First-principles data

Within rev-vdW-DF2, the (131) face of ZrSi2 (Cmcm) (outer planes as cut: Si2/ZrSi/Si/Zr at depths of 0.0/0.2/2.1/2.2 Å, axes: 3.7 × 14.8 × 3.7 Å) (remark: not checked against measurements) is found to have a γ_surf (at mid-range chemical potentials) of 2.20 J m⁻², a γ_surf (Si-poor limit) of 2.22 J m⁻² and a γ_surf (Si-rich limit) of 2.18 J m⁻².
Within one-shot HSE06 on r2SCAN+rVV10 orbitals and geometries, a freestanding Hf0.5Zr0.5O2 membrane with (101) faces and 5 cation layers, derived from the tetragonal P42/nmc polymorph (indexed with a = 3.6 Å, b = 3.6 Å, c = 5.2 Å, alternating Hf/Zr layers, coverage of 3 NH3 per 45 Å² surface cell on each side) (remark: not checked against measurements; it may have no barrier to the lower form; only metastable) is found to have a γ_surf (mean of both faces, relative to the crystal and free NH3 at 0 K) of 0.38 J m⁻², an E − E_ref (ref.: bulk monoclinic P21/c with isolated NH3 at 0 K) of 233.4 meV per cation and a ΔE per adsorbed NH3 with respect to the clean film (negative when adsorption is favored) of -0.748 eV.